Simulation summary

CdLaSi in P63/mmc by HSE06 -> formation energy -0.56 eV per atom
K2CdSnS4 in I-4 by optB88-vdW -> formation energy -1.02 eV per atom
Ga2SrSe2Te2 in Cccm by PET-OMAD-S (machine-learned potential) -> formation energy -0.87 eV per atom
Hg2OTe in I-42d by PBEsol -> formation energy -0.14 eV per atom
AlGaZn3Se6 in R3m by LDA -> formation energy -0.64 eV per atom
ordered Ni2Ge0.5Si0.5 in P4/mmm by HSE06 -> formation energy -0.28 eV per atom
Ga7PSb6 in I-4m2 by SOGGA11 -> formation energy -0.02 eV per atom
RhIr in R-3m by MACE-MPA-0 (machine-learned potential) -> formation energy -0.01 eV per atom
Zr2InScC4 in Cmmm by r2SCAN+SOC -> formation energy -0.21 eV per atom
Zn2AuHf in F-43m by HSE06 -> formation energy -0.30 eV per atom
Cd2HgS2Te in I-4m2 by SevenNet-l3i5 (machine-learned potential) -> formation energy -0.39 eV per atom
ZnCs2O2 in I4/mmm by r2SCAN -> formation energy -1.42 eV per atom